Crystal  Symmetry  System  Method  Remark  Result
gaseous Si(nPr)F2  -  name: difluoro(propyl)silicon  PBE0-D3(BJ)//ωB97X-D3(BJ)  not checked against measurements  vertical ionization energy 8.57 eV; adiabatic ionization energy 7.18 eV; vertical electron affinity 0.80 eV; anion vertical detachment energy 2.07 eV
substitutional defect Br_Se in an unsupported InSe sheet one monolayer thick  -  -  dielectric-dependent range-separated hybrid r2SCAN  a shallow level, mostly set by the cell's size; depends on the cell's size; such values missed their lab check  transition level above valence band (+1/0) 2.42 eV; transition level below conduction band (+1/0) 0.76 eV; transition level relative to the vacuum level (+1/0) -4.53 eV
Ti-substituted Pca2₁ HfO2, 6.25% of cation sites  -  epitaxially strained to the (001) plane of the polar phase at -3% biaxial strain, in its own lowest-energy orientation, single Hf30Ti2O64 SQS  DFT (PBEsol)  not checked against measurements  energy relative to the polar Pca21 film -61.1 meV per formula unit
monoclinic O2Zr  -  hydrogen in an interstitial position adjacent to a substitutional nitrogen impurity at the oxygen site (H_i–N_O), charge +1, spin 1/2, on the O site with 3 Zr at a mean 2.09 Å, about C1 symmetry, nucleus: N with 1 H at 1.03 Å and 3 Zr at 2.21 to 2.37 Å, part of the defect and with the most spin  r2SCAN on HSE06 geometries  this charge is never the stable one; in a test radical the isotropic part was over 25% off the all-electron value  isotropic ¹⁴N hyperfine coupling a 46.2 MHz; axial ¹⁴N hyperfine coupling b (A∥ = a + 2b) 37.5 MHz
Si(100)(2×1) with 0.5 ML OH and 0.5 ML H paired on each dimer, with OH confined to one side of the row  -  Hf atom (bonded to 4 Br, and to O of the surface) of intact adsorbed HfBr4, at a coverage of 0.85/nm²  HSE06 ΔSCF on r2SCAN+rVV10 geometries  its lab check passed, but had no case like this; its calibration, in a metal, may not carry over; less sure, as electrons probably drifted into a level that the hole pulls down; less sure for a transition metal in a compound  core-level Hf 4f7/2 binding energy (from the vacuum level of the adsorbate-free surface, calibrated to one measured line) 21.88 eV
splitting of IrH(PF3)3* into IrH(PF3)2* + PF3* on the mixed aluminum/iridium-terminated IrAl(110) surface  -  -  harmonic transition-state theory on r2SCAN+rVV10//rev-vdW-DF2  the same calculation in rev-vdW-DF2 missed its lab check on barriers; the barrier may be too low, as DFT didn't follow the whole path  log10 of the forward rate constant in s⁻¹ (200 °C) 2.1; log10 of the forward rate constant in s⁻¹ (300 °C) 4.1; log10 of the forward rate constant in s⁻¹ (400 °C) 5.5; log10 of the backward rate constant in s⁻¹ (300 °C, per site at unit coverages) -3.7
Ir/Ru(0001) (single adatom)  -  -  r2SCAN+rVV10  this method missed its lab check on barriers  hopping diffusion barrier in the easiest direction 0.540 eV
bixbyite In2O3  Ia-3, cubic  hydrogen in an interstitial position adjacent to a substitutional gallium impurity at the indium site (H_i–Ga_In), C1-symmetric defect with net charge +1  PBEsol at r2SCAN's lattice  -  bond length H-O (at the defect) 1.005 Å; distance H···O (to the nearest acceptor that the defect's H faces) 1.715 Å
clean (010)-oriented NiSi surface (Pnma convention, b shorter than a and c)  -  surface Ni atom (bonded to 4 Si; level with the surface's top heavy atom; one of 4 alike)  PBEsol ΔSCF on r2SCAN+rVV10 geometries  its lab check passed, but had no case like this; the thin slab distorts; the surface is metastable, as it has a lower form; its calibration, in a metal, may not carry over  core-level Ni 2p3/2 binding energy (from the Fermi level, calibrated to one measured line) 852.86 eV
gas-phase dissociative ionization e⁻ + InH(OtBu) → In(OtBu) + H⁺ + 2 e⁻  -  -  CCSD(T)//ωB97X-D3(BJ)  not checked against measurements  thermochemical threshold energy at 0 K 14.43 eV
GaP  -  substitutional boron impurity at the gallium site (B_Ga), neutral, defect concentration 1 × 10²⁰ cm⁻³  r2SCAN + T-matrix and Boltzmann transport  this method missed its lab check  mean phonon-defect scattering rate from the mass change alone (0.5 THz) 0.0064 ns⁻¹; mean phonon-defect scattering rate from the mass change alone (1 THz) 0.10 ns⁻¹; mean phonon-defect scattering rate from the mass change alone (1.5 THz) 0.56 ns⁻¹; mean phonon-defect scattering rate from the mass change alone (2 THz) 2.0 ns⁻¹; mean phonon-defect scattering rate from the mass change alone (3 THz) 15 ns⁻¹
gas-phase dissociation YMeCl2⁻ → YCl2⁻ + CH3  -  -  ωB97M-V//ωB97X-D3(BJ)  not checked against measurements  dissociation energy at 0 K 2.51 eV
bare Mo(110) versus methylated amorphous SiO2 (SiOCH model) with 2.8 Si-CH3 per nm² and 1.4 OH per nm²  -  initial uptake of MoCl5 after the inhibitor butylphosphonic acid (100 Pa; a full layer wherever it stays), 10 Pa precursor partial pressure  transition-state theory on optB88-vdW//r2SCAN+rVV10 (no better than guessing on published processes)  r2SCAN+rVV10 missed its lab check on sticking probabilities; first steps on ideal surfaces, not a film's selectivity; one patch of a glass that a learned potential made; the limits are for a further step that takes 1 s or no time; the slab may have a lower form; this approach missed its lab check on selectivity  lower limit of log10 of the uptake rate on Mo(110) over that on SiOCH (250 °C) -38.4; upper limit of log10 of the uptake rate on Mo(110) over that on SiOCH (250 °C) 0.5
cubic Al  Fm-3m, cubic  decohesion at a (111) layer of silicon atoms substituting for aluminum, Si coverage 3.63 atoms nm⁻² or 1 per 4 primitive 1×1 cells, no net cell charge, cleavage through a 2.30 Å interlayer gap, Si on the relaxed free surface after separation  r2SCAN meta-GGA  -  Bader charge of Si -1.59 e; shortest Si-Al distance 2.715 Å; height of Si above the outermost host atom -0.16 Å
InGaZnO4 (amorphous, low density, 5.53 g/cm³)  -  O atom (bonded to 2 Ga and 1 Zn at 1.87 to 1.99 Å), defect-free quenched configuration #8  LAK on r2SCAN geometries  such values missed their lab check; a learned potential made the glass; the sign means little, as η is near 1  quadrupole coupling C_Q of ¹⁷O 4.24 MHz
baddeleyite-type HfO2  -  -  r2SCAN meta-GGA  -  highest phonon frequency 24.4 THz; direction-averaged slow transverse sound speed 2.95 km/s; direction-averaged fast transverse sound speed 3.51 km/s; direction-averaged longitudinal sound speed 6.10 km/s
sapphire (Al2O3)  -  carbon in an interstitial position (C_i), in the q = 0 charge state  r2SCAN meta-GGA  -  Bader charge of O (one atom 2.6 Å from the defect's centre) -1.68 e; Bader charge of O (mean over 3 atoms 2.7 Å from the defect's centre) -1.67 e; Bader charge of O (one atom 2.8 Å from the defect's centre) -1.67 e; Bader charge of Al (one atom 2.9 Å from the defect's centre) 2.51 e; Bader charge of O (one atom 3.0 Å from the defect's centre) -1.66 e; Bader charge of O (one atom 4.0 Å from the defect's centre) -1.67 e
rutile TiO2 with 2 Sc for Ti and 1 O vacancy in 8 formula units  -  lowest arrangement found, stress-free, space group Imm2, the ideal rutile cell's axes a ≤ b, single domain at 0 K and fixed strain  DFT (PBEsol)  the same calculation in r2SCAN+rVV10 missed its lab check; undoped rutile TiO2 comes out much too soft  permittivity between fields of ±1 MV/cm (along c) 41.2; polarization induced by 1 MV/cm (along c) 3.56 μC/cm²; energy density stored at 1 MV/cm (along c) 1.78 J/cm³
α-cristobalite SiO2(101) with 4.9 single silanols per nm²  -  band of the umbrella of CH3 bonded to Si (one mode per cell) at the reacting site after the step O-H* + SiMe2(NMe2)2 → O-SiMe(NMe2)2* + CH4, 1.6 nm² cell  DFT (PBEsol)  not checked against measurements; the product may have lower forms; rough, from few k-points  infrared intensity (per cell, summed over both in-plane directions) 41 km/mol
adsorbed O2 on a bare α-MoO3 (010) surface  -  molecularly adsorbed at 0.77 per nm²  HSE06-D3//r2SCAN+rVV10  not checked against measurements  adsorption energy (negative if bound) -0.07 eV
clean Si(001)-2x1  -  reaction H2O(g) → OH* + H* (dissociative adsorption) at neighbouring atoms of two dimers in one row (bare Ge and bare Ge), 2.36 nm² supercell  HSE06-D3(BJ)//r2SCAN+rVV10  r2SCAN+rVV10 missed its lab check on barriers; a state with two lone dangling bonds may have a lower, spin-polarized form; the adsorbed state is at another site  activation barrier (from the adsorbed state) 1.22 eV
single Ir adatom on a free-standing pristine 1H-WSe2 monolayer  -  -  r2SCAN+rVV10  not checked against measurements; a trap on the path costs more to leave  barrier to pass through the sheet from where it lands 1.35 eV
substitutional B on the S site in freestanding 1T-HfS2 monolayer  -  -  dielectric-dependent range-separated hybrid r2SCAN  depends on the cell's size; one charge is never the lowest in HSE06 (negative U); such values missed their lab check  transition level above valence band (0/-1) 2.48 eV; transition level below conduction band (0/-1) 0.57 eV; transition level relative to the vacuum level (0/-1) -5.01 eV
HfZrO4  P21  interstitial Si, an ordered alloy  r2SCAN with HSE06 band edges  a lower state may be missing; the host's gap may be too narrow; the guest may have taken a host atom's site  transition level above valence band (-2/-4) 4.92 eV; transition level below conduction band (-2/-4) 0.78 eV
an isolated pair of neutral He and Re atoms  -  lowest electronic state found, classical scattering by the repulsive part of the potential, by centre-of-mass energy  scalar-relativistic ωB97M-V  not checked against measurements  momentum-transfer cross section (at 100 eV) 1.72 Å²; momentum-transfer cross section (at 300 eV) 0.907 Å²; momentum-transfer cross section (at 1000 eV) 0.392 Å²; momentum-transfer cross section (at 3000 eV) 0.158 Å²
gas-phase reaction GeMe3(GeH3) → GeMe3 + GeH3  -  -  a collision-limit estimate on ωB97M(2)//PBE0-D3(BJ)  not checked against measurements  log10 of an upper bound on the high-pressure rate constant in s⁻¹ (200 °C) -14.7; log10 of an upper bound on the high-pressure rate constant in s⁻¹ (300 °C) -8.9; log10 of an upper bound on the high-pressure rate constant in s⁻¹ (400 °C) -4.9
Ga2O3 with an amorphous structure  -  O atom (bonded to 3 Ga; 3.95 Å from the defect) at interstitial H (charge -1; as a hydroxyl; nearest metals Ga at 2.5 Å, Ga at 2.6 Å, Ga at 2.6 Å, Ga at 2.7 Å and Ga at 3.0 Å)  r2SCAN meta-GGA  such values missed their lab check; a learned potential made the glass; metals trap two of the electrons, and in HSE06 such forms are almost never as stable as charge +1  quadrupole coupling C_Q of ¹⁷O 5.47 MHz; field-gradient asymmetry η 0.47
single W adatom on clean InP(110)  -  -  r2SCAN+rVV10  this method missed its lab check on metal adatoms; one such structure, met by chance  adsorption energy from the free atom, once it has entered or rearranged the surface -4.949 eV
bare anatase TiO2(101) surface  -  etch step *OH + *OH → *O + H2O(g) (H2O forming from OH and a neighbouring OH; once the site has reacted with 2 HF), 1.16 nm² supercell  ωB97M-V//r2SCAN+rVV10  not checked against measurements; other bonds change too; the initial surface may have a lower form  reaction energy (to the separated products, at the best site found) 1.01 eV
amorphous Ga-Zn oxide (Ga:Zn = 5:1)  -  O atom (bonded to 3 Ga; to 4 Ga without the defect; 2.28 Å from the defect) at an O vacancy (charge 0; the missing O was bonded to 3 Ga; nearest metals Ga at 1.5 Å, Ga at 1.9 Å, Ga at 2.5 Å, Ga at 3.1 Å and Ga at 3.5 Å)  r2SCAN meta-GGA  such values missed their lab check; a learned potential made the glass  quadrupole coupling C_Q of ¹⁷O 5.01 MHz; field-gradient asymmetry η 0.13
gaseous NbF3  -  name: niobium trifluoride  ωB97M-V//ωB97X-D3(BJ)  a ground state's spin is unsure  Nb 4d share of the orbital emptied by vertical ionization 80 %; F 2p share of the orbital emptied by vertical ionization 14 %; share of the orbital emptied by vertical ionization that lies outside the free atoms' occupied shells 6 %; root-mean-square radius of the orbital emptied by vertical ionization 1.2 Å
hydrogenated amorphous silicon carbide (SiC:H) with 42% H (modelled as Si40C44H60)  -  reaction Si-CH3 + HCl → Si-Cl + CH4 of one molecule with one Si-CH3 bond, at one 1.87 Å bond picked for a low transition state, with the attacked Si bonded to 1 H and 3 C, and the leaving C to 3 H and 1 Si at angles of 107°, 112° and 114° to the bond  r2SCAN on r2SCAN+rVV10 geometries  barely checked against measurements; the glass is a bond-switching model; probably about 0.2 eV too low, to judge by coupled cluster on molecules  transition-state energy (relative to the free gas and the empty glass) 1.21 eV; activation barrier (from the molecule's lowest state beside the bond) 0.98 eV